{"formula": "monoclinic HfO2(-111) hydroxylated to 2.3 bridged and 2.3 terminal OH groups/nm²", "case": "surface Hf atom (bonded to 6 O, and to N of the adsorbate; 1.8 Å below the adsorbate-free surface's top heavy atom) beside intact adsorbed BuNH2, coverage = 0.76/nm2", "xc": "r2SCAN on r2SCAN+rVV10 geometries", "net Bader charge of the hafnium atom in the ground state [e]": 2.65, "Bader atomic charge q(Hf) in the core-hole final state, hole charge counted [e]": 2.78}